| formula | case | functional | remark | adsorption energy (negative if bound) [eV] |
|---|---|---|---|---|
| AsH2(tBu) adsorbed on α-cristobalite SiO2(101) with 4.9 single silanols per nm² | coverage 0.61 per nm², intact | r²SCAN+rVV10 | this method missed its lab check | -0.54 |
| Ru(acac)3 adsorbed on hydroxylated monoclinic HfO2(-111), with 2.3 terminal OH and 2.3 bridging OH per nm² | undissociated, 0.57 molecules/nm² | ωB97M-V//r²SCAN+rVV10 | not checked against measurements; partly dissociated, with a bond stretched by over 18% | -2.60 |
| BuNH2 adsorbed on Si(100)-(2×1), with one Cl on each dimer atom | undissociated, 0.85 molecules/nm² | HSE06-D3//r²SCAN+rVV10 | not checked against measurements | -0.57 |
| HNEt2 adsorbed on bare α-Al2O3(0001) | undissociated, 0.73 molecules/nm² | ωB97M-V//r²SCAN+rVV10 | - | -2.34 |
| NH3 on the 0.25 ML hcp-O (2×2) precovered Ru(0001) surface | undissociated, 0.99 molecules/nm² | RPA@PBEsol//r²SCAN+rVV10 | not checked against measurements | -1.46 |